According to r2SCAN, a substitutional Ti impurity at the Al site in AlBNP (P-6m2) (under +1.5% of biaxial strain in the (0001) plane (on the ordered crystal's own axes), 25% Ti) (remark: doubtful) has a net spin moment of the cell of 0.151 μB and a largest spin moment on one atom of 0.020 μB.